Computed values

tetragonal Sc2ZnZr (space group P4/mmm), neutral zirconium antisite on the zinc site, 32-atom cell, from the pure elements
functional: PBEsol
formation energy: 2.3 eV

tetragonal K4O5Rh (space group I4), neutral missing oxygen atom (site 1 of 2), 30-atom cell, from the pure elements
functional: r²SCAN
formation energy: 0.9 eV

rhombohedral nickel (Ni) (space group R-3m), neutral nickel self-interstitial, 27-atom cell, from the pure elements
functional: r²SCAN
formation energy: 5.1 eV

Hf5Ti2C7 (space group P-1), neutral Hf vacancy (site 3 of 3), 42-atom cell, from the pure elements
functional: vdW-DF3-opt2
remark: doubtful: it includes the strain energy of another functional's geometry
formation energy: 9.2 eV

tetragonal GePt9Ti2 (space group P4/mmm), neutral missing titanium atom, 24-atom cell, from the pure elements
functional: rev-vdW-DF2
remark: doubtful: it includes the strain energy of another functional's geometry
formation energy: 3.6 eV

triclinic AsNb3P5Ta3 (space group P1), neutral niobium antisite on the phosphorus site (site 2 of 5), 48-atom cell, from the pure elements
functional: HSE06
remark: doubtful: it includes the strain energy of another functional's geometry
formation energy: 4.9 eV

rhombohedral ClHSZr (space group R3m), neutral missing chlorine atom, 28-atom cell, from the pure elements
functional: HSE06+D3(BJ)
remark: doubtful: it includes the strain energy of another functional's geometry
formation energy: 4.0 eV

monoclinic Ga3In3N8Sc2 (space group Cm), neutral missing gallium atom (site 3 of 3), 32-atom cell, from the pure elements
functional: r²SCAN
remark: doubtful: the cell, or its vacuum, may be too small for this result
formation energy: 6.7 eV

cubic Au3NaTe4Zr (space group P-43m), neutral missing sodium atom, 36-atom cell, from the pure elements
functional: AM05
remark: doubtful: it includes the strain energy of another functional's geometry
formation energy: 1.3 eV

tetragonal In2NiRh4Zn (space group P4/mmm), neutral missing rhodium atom, 32-atom cell, from the pure elements
functional: PBEsol
formation energy: 0.8 eV

monoclinic Hf3S7TeZr (space group Pm), neutral hydrogen interstitial defect, 24-atom cell, from the pure elements
functional: PET-OMAD-S (machine-learned potential)
remark: doubtful: it includes the strain energy of another functional's geometry
formation energy: 0.5 eV

orthorhombic Bi2HfMgNi2 (space group Fdd2), neutral hafnium self-interstitial, 24-atom cell, from the pure elements
functional: PET-OMat-S+D3(BJ) (machine-learned potential)
formation energy: 2.3 eV